crystal & case & method & remark & result \\
\hline
bare Ru(0001) slab & reaction Hf(NMe2)4 → C8H23HfN4* + H* (by C-H scission; Hf(NMe2)4 = tetrakis(dimethylamido)hafnium) at a full inhibitor layer of butylamine (bound by BuNH2 → C4H10N* + ½ H2; 2.5 per nm²), less one molecule per cell,, 1.57 nm² cell & r2SCAN+rVV10 & - & d(C–H) of the reacting pair at the TS 1.50 Å; d(H–Ru) of the reacting pair at the TS 1.65 Å; d(C–Ru) of the reacting pair at the TS 2.26 Å \\
bare Mo(110) & reaction Mo(C6H6)2 → C12H11Mo* + H* (by C-H scission) at a full inhibitor layer of butanethiol (bound by BuSH → C4H9S* + ½ H2; 5.9 per nm²), less one molecule per cell,, 1.54 nm² cell & r2SCAN+rVV10 & a spectator ligand has slipped on or left its metal & d(C–H) of the reacting pair at the TS 1.42 Å; d(H–Mo) of the reacting pair at the TS 2.87 Å; d(C–Mo) of the reacting pair at the TS 2.61 Å \\
bare W(110) slab & reaction Hf(NMe2)4 → C8H23HfN4* + H* (by C-H scission; Hf(NMe2)4 = tetrakis(dimethylamido)hafnium) at a full inhibitor layer of 1,3-diisopropylimidazol-2-ylidene (bound by IiPr → C9H15N2* + ½ H2; 1.3 per nm²), less one molecule per cell,, 1.48 nm² cell & r2SCAN+rVV10 & an unconfirmed saddle & d(C–H) of the reacting pair at the TS 1.45 Å; d(H–W) of the reacting pair at the TS 1.82 Å; d(C–W) of the reacting pair at the TS 2.42 Å \\
bare Cu(111) slab & reaction Ru(EtCp)2 → C14H17Ru* + H* (by C-H scission; Ru(EtCp)2 = bis(ethylcyclopentadienyl)ruthenium) at a full inhibitor layer of 1,3-dimethylimidazol-2-ylidene (bound by IMe → C5H7N2* + ½ H2; 3.4 per nm²), less one molecule per cell,, 1.48 nm² cell & r2SCAN+rVV10 & an unconfirmed saddle & d(C–H) of the reacting pair at the TS 1.69 Å; d(H–Cu) of the reacting pair at the TS 1.59 Å; d(C–Cu) of the reacting pair at the TS 2.19 Å \\